| compound | space group | functional | remark | enthalpy of mixing ΔH_mix from the P-42m end members CuGa2Te4 and CuIn2Te4 [meV per atom] |
|---|---|---|---|---|
| ordered CuIn1.5Ga0.5Te4 | F222, #22 | mBEEF | doubtful: it includes the strain energy of another functional's geometry | 4.642 |